DFT-PBEsol run on argon diffusion along the Σ5 (210)[001] symmetric tilt grain boundary in fcc rhodium (remark: the same calculation in r2SCAN missed its lab check) finished: Ar_Rh–V_Rh pair migration barrier along [001] = 2.32 eV, Ar_Rh–V_Rh pair migration barrier along [1-20] = 2.68 eV, Ar interstitial(cy) migration barrier along [001] = 1.03 eV